DFT results

According to r2SCAN+rVV10 + harmonic transition-state theory on rescaled rev-vdW-DF2 geometries and vibrations, upward diffusion of subsurface nitrogen at the Al/Ni-terminated (110) facet of NiAl (N overlayer of areal density 5.7 nm⁻² (4 atoms per cell), most weakly held atom rising from its optimal site 2.15 to 4.3 Å beneath the surface to its optimal site no more than 2.15 Å beneath it, remainder left adsorbed) (remark: not checked against measurements) has a base-10 logarithm of the rate constant in s⁻¹ at 200 °C of 12.4, a base-10 logarithm of the rate constant in s⁻¹ at 300 °C of 12.5 and a base-10 logarithm of the rate constant in s⁻¹ at 400 °C of 12.6.
At the DFT-r2SCAN level, Rh (fcc) sigma-9 (114)[1$\bar{1}$0] symmetric tilt boundary containing Ge (ground-state solute position, one solute per 1.23 nm² of boundary) shows a smallest Ge-Rh spacing around the Ge solute of 2.53 angstrom, a Ge solute charge from Bader analysis of 0.49 e and a V$_{Vor}$(Ge solute) of 13.8 Å^3.